First-principles data

Within r²SCAN+rVV10, a surface O atom (bonded to H and 2 Al, and to Zr of the adsorbate; donating 2 H bonds to O; level with the adsorbate-free surface's top heavy atom; one of 3 alike) beside intact adsorbed ZrCl4 on hydroxylated α-Al2O3(0001) slab carrying 15.3 bridging OH groups per square nanometer of surface (areal coverage of 0.73 per square nanometer) is found to have a d_O-H of 0.98 angstrom, a d_min(O–Al) of 1.89 angstrom, a maximum bond distance r_max(O–Al) of 2.00 angstrom, a surface–adsorbate O–Zr bond length of 2.28 angstrom and a closest H···O contact among donated hydrogen bonds of 2.01 angstrom.